First-principles data

1. (11-20) LuBiO2 surface (R-3m), 6.8 Å film: DFT (r2SCAN) electron affinity 2.63 eV
2. Ru5Pt4 (I4/mmm), (001) surface, 7.6 Å film: DFT (LDA) (remark: doubtful: it includes the strain energy of another functional's geometry) surface energy 3.32 J/m²
3. Ba2TaAs3 (Cmcm), (100) surface, 6.4 Å film: hybrid DFT (HSE06) work function 2.16 eV
4. BaCu2GeS3Se (P1), neutral S vacancy (site 3 of 3), 32-atom cell, from the pure elements: r2SCAN+SOC (remark: doubtful: it includes the strain energy of another functional's geometry) defect formation energy 1.83 eV